DFT results

[HISS] NbW2Mo4(100) slab in I4mm, 7.9 Å thick film: calculated VBM–CBM gap = 0.0 eV
[MS-B86bl] B1 cadmium oxide, carbon-for-oxygen substitution, site fraction 1/16 (remark: doubtful: the average over energy may be far from the value at the Fermi level itself, and can even change the other way): N(E) within ~0.4 eV of E_F = 0.253 states/eV per atom
[r2SCAN meta-GGA] ScCu2Si in Cmcm, arsenic-for-silicon substitution, site fraction 1/8: N(E) within ~0.4 eV of E_F = 0.371 states/eV per atom
[r2SCAN meta-GGA] Pt4Cu3 in R3, Au substituting for Pt (site 1 of 2), 1 in 16: substitution energy = 0.3 eV
[DFT (PBEsol)] GaAl2PAs2(100) slab in Immm, 3.6 Å thick film: electron affinity (EA) = 4.7 eV
[DFT (PBEsol)] cesium borohydride(001) slab in F-43m, 7.2 Å thick film: ionization potential = 6.4 eV
[HSE06 hybrid DFT] Ba2CuO3 in Immm, ruthenium-for-copper substitution, site fraction 1/5: N(E) within ~0.4 eV of E_F = 0.020 states/eV per atom, spin polarisation of the electronic states near the Fermi level = -1.81 %, total magnetic moment per cell = 4 μB, largest on-site spin moment = 1.858 μB
[r2SCAN meta-GGA] ZrTaCSn in P-3m1, boron-for-carbon substitution (next to 6 Zr), site fraction 1/8: lattice parameter a = 3.347 Å, c = 14.03 Å, average distance from the impurity site to the 6 nearest atoms = 2.339 Å, volume change per atom = 1.041 %
[DFT (PBEsol)] BeZnGe2As4 in I-42m, (100) surface, 8.3 Å film: γ_surf = 1.0 J/m2
[HSE06 hybrid DFT] In7GaP7Sb in Cm, neutral gallium-on-indium antisite defect (site 4 of 7), cell size N_atoms = 32: calculated widest band gap in the vicinity of the Fermi level = 0.711 eV, calculated gap between the highest occupied and lowest unoccupied levels = 0.711 eV
[r2SCAN+SOC] La5Rh2Ge in Fmmm: N(E) within ~0.4 eV of E_F = 0.847 states/eV per atom
[DFT (PBEsol)] Ta2WMoC4 in P3m1: bulk modulus B = 347 GPa
[optPBE-vdW] ZrNb2WN4(11-20) slab in P3m1, 5.9 Å thick film: work function = 4.0 eV
[DFT (PBEsol)] YZnAsO in R-3m: electron effective mass m* = 0.34 m_0
[DFT (PBEsol)] Co5Cu2Al7 in P4/mmm: second-order elastic constant C33 = 234.5 GPa, second-order elastic constant C44 = 135.7 GPa, Hill-averaged Poisson ratio = 0.251
[r2SCAN meta-GGA] LaScSe2, (11-20) surface slab, thickness ≈ 12 Å, indices referred to the ordered cell, Y substituted for the outermost La: N(E) within ~0.2 eV of E_F = 0.494 states/eV per atom
[r2SCAN meta-GGA] RbKLi2Se2 in P4mm, neutral K-on-Rb antisite, 48-atom cell, from the pure elements: E_f = -0.1 eV
[r2SCAN meta-GGA] Cs2Pb2STe2 in C2/m: lattice parameter a = 15.51 Å, unit-cell parameter b = 5.385 Å, c = 8.682 Å
[LAK] stannite Cu2ZnGeSe4 in I-42m, Sb substituting for Zn, 1 in 4 (remark: doubtful: it includes the strain energy of another functional's geometry): substitution energy = 3.0 eV
[rev-vdW-DF2] NbBSe in R-3m: ΔE_f = -0.9 eV/atom
[TM] Sc3BiTe2 in I4/mmm: N(E) within ~0.2 eV of E_F = 0.624 states/eV per atom
[r2SCAN meta-GGA] scheelite-type yttrium orthovanadate, neutral vanadium-on-yttrium antisite defect, cell size N_atoms = 24: calculated widest band gap in the vicinity of the Fermi level = 1.171 eV, calculated gap between the highest occupied and lowest unoccupied levels = 0.924 eV [observed: undoped YVO4 (I41/amd): band gap 3.8 eV]
[PET-MAD-S 1.6 (machine-learned potential)] KHgTlTe in F-43m: longitudinal wave speed c_L in a polycrystal = 1.793 km s⁻¹, transverse acoustic velocity v_T in polycrystalline form = 0.539 km s⁻¹, Debye temperature Θ_D from the average sound velocity = 56.43 K
[r2SCAN meta-GGA] VMo2CrN4(11-20) slab in P-6m2, 5.5 Å thick film: calculated VBM–CBM gap = 0.0 eV
[r2SCAN meta-GGA] BaAu2GaSi in Cmme: lattice parameter a = 6.464 Å, unit-cell parameter b = 6.470 Å, c = 10.49 Å
[PET-MAD-S 1.6 (machine-learned potential)] Ra2TeH2(101) slab in I4/mmm, 8.5 Å thick film: γ_surf = 0.5 J/m2
[evGW0@PBEsol] NaRhS2 in R-3m, neutral O interstitial, 28-atom cell: calculated widest band gap in the vicinity of the Fermi level = 1.830 eV, calculated gap between the highest occupied and lowest unoccupied levels = 1.830 eV
[r2SCAN+rVV10] NbMn4P2(001) slab in P42/mnm, 5.4 Å thick film (remark: doubtful: it includes the strain energy of another functional's geometry): γ_surf = 3.2 J/m2
[r2SCAN meta-GGA] MoPt4 in I4/mmm: calculated VBM–CBM gap = 0.0 eV
[DFT (PBEsol)] ZrTiPd in P4/mmm: ΔE_f = -0.5 eV/atom
[r2SCAN+D4] Ba2AuCu in Amm2, neutral gold vacancy, 24-atom supercell, elemental reference states (remark: doubtful: it includes the strain energy of another functional's geometry): E_f = 1.9 eV
[PET-MAD-S 1.6 (machine-learned potential)] Sc4AuSe3 in P2/c: average volume per atom = 21 A^3/atom